DFT results

* InAu₂Lu₂ (space group P4/mbm, #127): RPBE + Boltzmann transport (remark: the same calculation in r2SCAN missed its lab check; the phonons aren't converged; the lattice has imaginary phonons at 295 K in one or more functionals) λ_a at 295 K, electron mean free path from (ρλ)_a/ρ_ph,a 4.36 nm, electron mean free path in the c direction at 295 K, as the ρλ product over the electron-phonon resistivity 3.98 nm, λ_e along a (current-weighted, T = 295 K) 5.15 nm, c-axis electron mean free path at 295 K (current-weighted average) 4.35 nm
* CoPtO2 (space group R-3m): r2SCAN + Boltzmann transport (remark: this method missed its lab check) λ_a at 295 K, electron mean free path from (ρλ)_a/ρ_ph,a 62.8 nm, electron mean free path in the c direction at 295 K, as the ρλ product over the electron-phonon resistivity 65.5 nm, λ_e along a (current-weighted, T = 295 K) 63.8 nm, c-axis electron mean free path at 295 K (current-weighted average) 63.2 nm